First-principles data

crystal, space group, method, remark, result
tetragonal GaCu8, I4/mmm, r2SCAN meta-GGA, -, formation energy -0.04 eV/atom
monoclinic PbGe3Se4, Pm, "AMSET without the carriers' screening of phonons (r2SCAN's bands fitted to HSE06's, with spin-orbit coupling)", -, share of polar phonons in the pure crystal's scattering of holes at 600 K 87 %; ratio of the best axis's peak power factor with holes at 600 K by AMSET to the worst axis's at that doping 4.1; peak power factor with holes at 600 K by AMSET along the best axis 12.2 μW/(cm K²); conductivity with 10¹⁹ holes per cm³ at 600 K by AMSET 15 S/cm; mobility with 10¹⁹ holes per cm³ at 600 K by AMSET 9 cm²/(V s)
rhombohedral CrBO3 (chromium borate), R-3c, r2SCAN+U, the magnetic order is undecided, largest atomic moment 2.49 μB; magnetisation 0.81 T; lead of parallel spins over the best other order 0.0 meV per magnetic atom
orthorhombic Nb2ScC3, Pnma, r2SCAN meta-GGA, -, bulk modulus 266 GPa